First-principles data

HSE06 with spin-orbit coupling where it matters, at 300 K gives orthorhombic GaCaB3O7 in No. 67 a density of states effective mass for electrons m_de with the HSE06 hybrid functional of 0.59 m₀.

HSE06 with spin-orbit coupling where it matters, at 300 K predicts that triclinic BeSi4O9 in No. 2 (carriers: electrons) has a density of states effective mass for electrons m_de with the HSE06 hybrid functional of 0.54 m₀.